Formula, System, Theory, Result
gaseous GeMe3, name: trimethylgermanium, ωB97X-D3(BJ), distance from the germanium centre to a ligand carbon atom 1.964 Å; C–Ge–C angle 109 °
gaseous GeMeEt⁻, "doublet, anion of: ethyl(methyl)germanium", ωB97X-D3(BJ), distance from the germanium centre to a ligand carbon atom 2.052 Å; C–Ge–C angle 94 °
gaseous GeMe(OMe)2, name: dimethoxo(methyl)germanium, ωB97X-D3(BJ), distance from the germanium centre to a ligand carbon atom 1.951 Å; distance from the germanium centre to a ligand oxygen atom 1.791 Å; smallest C–Ge–O bond angle 104 °; largest angle subtended at Ge by C and O 106 °; O–Ge–O angle 109 °
gaseous Ge(CH2Ph)Cl3, name: (benzyl)trichlorogermane, ωB97X-D3(BJ), distance from the germanium centre to a ligand carbon atom 1.935 Å; distance from the germanium centre to a ligand chlorine atom 2.131 Å; ∠C–Ge–Cl 111 °; minimum Cl-Ge-Cl angle 107 °; largest chlorine–germanium–chlorine bond angle 108 °